{"formula": "am-InGaZnO₄", "case": "In atom (neighbours O at 2.13, 2.13, 2.14 and 2.16 Å; H at 1.78 Å; nearest metal Zn at 2.99 Å; 1.78 Å from the defect) at an O vacancy holding two H (charge 0; as two H on metals; the missing O was bonded to 1 In, 1 Ga and 1 Zn; nearest metals Ga at 1.9 Å, Zn at 2.3 Å, In at 2.5 Å, Ga at 2.8 Å and Ga at 3.1 Å)", "xc": "r2SCAN", "remark": "such values missed their lab check, which had only other elements; a learned potential made the glass; includes a lasting rearrangement of the glass", "quadrupole coupling C_Q of ¹¹⁵In [MHz]": 272, "field-gradient asymmetry η": 0.69}